DFT results

* RbTlO(CO3) (space group Pm): DFT (r2SCAN) electronic permittivity by r2SCAN 3.96
* ThNI (space group P4/nmm): DFT (r2SCAN) electronic permittivity by r2SCAN 5.70
* Cs2NaBAs2 (space group Immm): DFT (r2SCAN) electronic permittivity by r2SCAN 4.69
* PbZnVO4(OH) (space group P212121): DFT (r2SCAN) electronic permittivity by r2SCAN 4.66